Computed values

adsorbed aluminum cluster of 6 atoms on clean InP(110), lowest form found, unreacted with the surface | r2SCAN+rVV10 (remark: this method missed its lab check; may include a change of the surface itself; the intact adatom is only metastable; rests on an intact structure that is metastable against reacting with the surface; the flat form isn't level) | energy gain per atom on clustering of isolated adatoms (positive if clustering is favourable) 0.56 eV | single-atom removal energy, referenced to an isolated adatom on the surface 0.79 eV
α-Al2O3 (space group R-3c), interstitial Ag, net spin 1 μB at charge +2 and 0 μB at charge +1 | HSE06 hybrid DFT (remark: the same atoms are lower as another defect) | (2+/+) thermodynamic transition level above the valence band edge 1.91 eV | (2+/+) thermodynamic transition level below the conduction band edge 6.21 eV